Calculated properties

Formula	Case	Theory	Remark	Result
MgSiO3 glass	one H2O molecule, most favorable site in one cell, center to nearest glass atom 2.4 Å before insertion, shortest contact after insertion 1.79 Å for H–O, no thermal motion	r2SCAN+rVV10	a learned potential made the glass; for the intact gas, which may also react with the glass	total Bader charge of the molecule -0.03 e; longest intramolecular bond length 0.990 Å; max. atomic displ. (host atoms) 0.21 Å; E_strain (glass) 0.44 eV
GeSe glass	one H2 molecule, at one cell's bottleneck, in a ring of 9 Ge and 4 Se atoms, centred 1.87 Å from the nearest atom of the undisturbed glass, closest contact H to Se 2.27 Å, at the transition state	r2SCAN+rVV10	a learned potential made the glass	total Bader charge of the molecule -0.07 e; bond length of the molecule 0.758 Å; max. atomic displ. (host atoms) 0.80 Å; E_strain (glass) 0.33 eV
Nb2O5 glass	one N2 molecule, at one cell's bottleneck, in a ring of 7 Nb and 7 O atoms, centred 1.93 Å from the nearest atom of the undisturbed glass, closest contact N to O 2.31 Å, at the transition state	r2SCAN+rVV10	a learned potential made the glass; bonds of the glass change	total Bader charge of the molecule -0.05 e; bond length of the molecule 1.111 Å; max. atomic displ. (host atoms) 0.49 Å; E_strain (glass) 0.87 eV
GeO2 glass	one triplet O2 molecule, at rest in the deepest energy well of a single cell, centered 2.76 Å from the closest atom of the undisturbed matrix, with a closest O–O contact of 2.87 Å	r2SCAN+rVV10	a learned potential made the glass; the search can miss sites where the gas takes an electron or reacts	total Bader charge of the molecule -0.01 e; molecular spin population as a fraction of that of the isolated molecule 0.99; bond length of the molecule 1.223 Å; max. atomic displ. (host atoms) 0.14 Å; E_strain (glass) 0.01 eV
TiO2 glass	one triplet O2 molecule, at one cell's bottleneck, in a ring of 5 Ti and 5 O atoms, centred 1.63 Å from the nearest atom of the undisturbed glass, closest contact O to O 2.26 Å, at the transition state	r2SCAN+rVV10	a learned potential made the glass; bonds of the glass change; the search can miss sites where the gas takes an electron or reacts	total Bader charge of the molecule -0.18 e; molecular spin population as a fraction of that of the isolated molecule 0.89; bond length of the molecule 1.256 Å; max. atomic displ. (host atoms) 0.77 Å; E_strain (glass) 1.31 eV
amorphous Si40O70 cell representing SiOₓ at x = 1.75	one HF molecule, most favorable site in one cell, center to nearest glass atom 2.61 Å before insertion, shortest contact after insertion 1.67 Å for H–O, no thermal motion	r2SCAN+rVV10	the glass is a bond-switching model	total Bader charge of the molecule -0.04 e; bond length of the molecule 0.956 Å; max. atomic displ. (host atoms) 0.08 Å; E_strain (glass) 0.07 eV